DFT-LDA predicts that Pbcn-phase HfO2 with Ba and Ta substituting 6.25% and 12.5% of the cations, respectively (stress-free, one quasi-random Hf26Ta4Ba2O64 cell) (remark: not checked against measurements) has an energy relative to the polar Pca21 phase of 36.3 meV per formula unit.
LDA + Kubo-Greenwood on PBEsol geometries gives randomly placed Cu atoms on Al sites in Cu2Al3 (P-3m1, trigonal) (6.0 per 100 lattice sites, or 10% of the Al sites, atoms at rest, averaged over directions) a residual resistivity of 12.4 μΩ cm and a residual resistivity per defect concentration of 2.1 μΩ cm per % of sites.
RPBE on r2SCAN geometries gives one impact of a neutral 5 eV F atom on F-terminated Si(100)-(2×1) (one F per dimer atom) (incident along the normal, aimed at a point 0.1 Å from the highest Si atom, on a line that passes 0.59 Å from F 1.5 Å above the top and 0.10 Å from Si at the top, slab at 0 K, at the moment of the greatest force on the projectile) (remark: not checked against measurements; one trajectory, not a mean) a potential energy (relative to the slab at rest and the projectile far away) of 0.74 eV.
harmonic transition-state theory on optB88-vdW//rev-vdW-DF2 predicts that the decomposition of adsorbed Mo(N(CH3)2)4 to adsorbed Mo(CH3NCH2)(N(CH3)2)3 and adsorbed H on molybdenum (321) precovered with 5.4 aluminum atoms per square nanometer (1.67 nm² cell) (remark: the same calculation in rev-vdW-DF2 missed its lab check on clean surfaces' barriers; may be too fast, as any rise to the separated fragments isn't counted) has a log10 of the forward rate constant in s⁻¹ (200 °C) of 11.4, a log10 of the forward rate constant in s⁻¹ (300 °C) of 11.7, a log10 of the forward rate constant in s⁻¹ (400 °C) of 11.9 and a log10 of the reaction probability per collision from the gas (300 °C) of 0.0.
LAK on r2SCAN geometries gives an O atom (bonded to 3 Ga; 2.70 Å from the defect) at an O vacancy holding one H (charge -1; as H on metal; the missing O was bonded to 3 Ga; nearest metals Ga at 1.7 Å, Ga at 1.9 Å, Ga at 2.1 Å, Ga at 3.1 Å and Ga at 3.3 Å) in non-crystalline Ga2O3 (remark: such values missed their lab check; a learned potential made the glass; metals trap two of the electrons; includes a lasting rearrangement of the glass) a quadrupole coupling C_Q of ¹⁷O of 5.59 MHz.
GGA-PBEsol predicts that the band of the bend of CH bonded to two C and Ir (the highest in wavenumber of 5 such; 3 modes per cell) at the reacting site after the step O-H* + Ir(MeCp)(chd) → O-Ir(chd)* + MeCpH (chd = 1,3-cyclohexadiene) on Q³ α-cristobalite SiO2(101) surface (4.9 SiOH nm⁻²) (1.6 nm² cell) (remark: not checked against measurements; the product may have lower forms) has an infrared intensity (per cell, field normal to the surface) of 3.1 km/mol.
RPBE//rev-vdW-DF2 gives the reaction Rh(CH2CHCHCH2)(Cp)* → Rh(CH2CHCHCH)(Cp)* + H* on Rh(111) precovered with 12.7 H per nm² (1.57 nm² cell) (remark: an adsorbate's ring lies on the surface, and has nearly left its metal; an adsorbed state may be short-lived; the reactant is unbound in this method, so this means little) an activation barrier from the adsorbed reactant of 1.29 eV.
r²SCAN predicts that a Ga atom (bonded to 4 O; 3.81 Å from the defect) at an O vacancy with two H 2.2 and 4.7 Å away (charge +2; as one H on metal and a hydroxyl; the missing O was bonded to 2 In, 1 Ga and 1 Zn; the metals nearest to the vacant site are Zn at 2.0 Å, Ga at 2.1 Å, In at 2.5 Å, In at 2.9 Å and Ga at 3.2 Å) in In-Ga-Zn oxide (amorphous, 1:2:1 metal atomic ratio) (remark: such values missed their lab check; a learned potential made the glass) has a quadrupole coupling C_Q of ⁷¹Ga of 15.2 MHz and a field-gradient asymmetry η of 0.89.